DFT results

O7Pt2Sc2 (Fd-3m), temp. 300 K by r2SCAN => lattice thermal conductivity 16 W/(m K), isotopically pure lattice thermal conductivity 17 W/(m K), lattice thermal conductivity in 100 nm grains 6.6 W/(m K), lattice thermal diffusivity 6.0 mm²/s, isochoric heat capacity 2.77 MJ/(m³ K), heat capacity weighted anharmonic linewidth percent of frequency 1.9
Fe2Nd2O3Se2 (I4/mmm), temp. 300 K by r2SCAN => lattice thermal conductivity (a) 5.5 W/(m K), lattice thermal conductivity (b) 5.5 W/(m K), lattice thermal conductivity (c) 1.2 W/(m K)
Na2O6PtTe (P-31c), temp. 300 K by r2SCAN => lattice thermal conductivity (a) 12 W/(m K), lattice thermal conductivity (b) 12 W/(m K), lattice thermal conductivity (c) 2.6 W/(m K)
CoCrMnO4 (P4_122), temp. 600 K by r2SCAN+U => lattice thermal conductivity 14 W/(m K), isotopically pure lattice thermal conductivity 14 W/(m K), lattice thermal conductivity in 100 nm grains 8.7 W/(m K), lattice thermal diffusivity 3.8 mm²/s, isochoric heat capacity 3.69 MJ/(m³ K), heat capacity weighted anharmonic linewidth percent of frequency 1.2
Ca2In2S5 (P-3m1), temp. 300 K by r2SCAN+rVV10 => lattice thermal conductivity (a) 11 W/(m K), lattice thermal conductivity (b) 11 W/(m K), lattice thermal conductivity (c) 1.9 W/(m K)
Zn3Mn9O16 (P-4m2), at 300 K by r2SCAN+U => lattice thermal conductivity (a) 18 W/(m K), lattice thermal conductivity (b) 18 W/(m K), lattice thermal conductivity (c) 10 W/(m K)
AcNaS2 (I4_1/amd), temp. 300 K by r2SCAN+rVV10 => lattice thermal conductivity (a) 2.4 W/(m K), lattice thermal conductivity (b) 2.4 W/(m K), lattice thermal conductivity (c) 1.5 W/(m K)
NaI (Fm-3m), at 300 K by r2SCAN+rVV10 => lattice thermal conductivity 2.2 W/(m K), isotopically pure lattice thermal conductivity 2.2 W/(m K), lattice thermal conductivity in 100 nm grains 1.5 W/(m K), lattice thermal diffusivity 1.7 mm²/s, isochoric heat capacity 1.24 MJ/(m³ K), heat capacity weighted anharmonic linewidth percent of frequency 7.6; vs lab value: thermal conductivity 0.018 W/(cm K) (rocksalt, 298 K)
α-gadolinium molybdate, temp. 300 K by r2SCAN => lattice thermal conductivity (a) 0.92 W/(m K), lattice thermal conductivity (b) 1.1 W/(m K), lattice thermal conductivity (c) 0.93 W/(m K)
AlN3Sr3 (P6_3/m), temp. 300 K by r2SCAN => lattice thermal conductivity (a) 4.2 W/(m K), lattice thermal conductivity (b) 4.2 W/(m K), lattice thermal conductivity (c) 6.9 W/(m K)
Cu2MgSnTe4 (P-42m), at 300 K by r2SCAN+rVV10 (remark: metallic, and in good metals electrons carry most of the heat; the lattice part leaves out scattering by electrons, so may be too high) => lattice thermal conductivity (a) 7.5 W/(m K), lattice thermal conductivity (b) 7.5 W/(m K), lattice thermal conductivity (c) 6.0 W/(m K)
Tb2O2S (terbium oxysulfide) (P-3m1), temp. 600 K by r2SCAN => lattice thermal conductivity (a) 8.1 W/(m K), lattice thermal conductivity (b) 8.1 W/(m K), lattice thermal conductivity (c) 5.5 W/(m K)